TiCoGe (space group P-62m, No. 189) by r2SCAN meta-GGA → largest atomic moment 1.17 μB, magnetisation 0.00 T, size of the spin polarisation at Fermi level 0.00 %, lead of parallel spins over the best other order -81 meV per magnetic atom